Task: estimate the LAK on r2SCAN geometries result for an H atom (neighbours Ga at 1.54 Å (which has 3 O); nearest O at 2.80 and 2.81 Å) at interstitial H (charge -1; as H on metal; nearest metals Ga at 1.5 Å, Ga at 3.6 Å, Ga at 3.6 Å and Zn at 3.9 Å) in amorphous InGaZnO4 with a low mass density of 4.75 g cm⁻³ (remark: such values missed their lab check, which had only other elements; a learned potential made the glass; usually not the lowest form at this charge).
Answer: quadrupole coupling C_Q of ²H 0.082 MHz and field-gradient asymmetry η 0.02